First-principles data

We ran r2SCAN on a (001) slab of orthorhombic IrO6Y2 (P212121) and found that its specific surface energy is 1.3 J/m2.
When a (120) slab of tetragonal Se4Ti5 (I4/m) is calculated with r2SCAN, the specific surface energy is 0.6 J/m2.
When a (001) slab of tetragonal LiNb3O10Sr2 (I-4m2) is calculated with r2SCAN, the specific surface energy is 0.4 J/m2.
When a (20-21) slab of hexagonal ordered Sc1.5Al0.5N (P63/mmc) is calculated with r2SCAN+rVV10, the specific surface energy is 1.7 J/m2.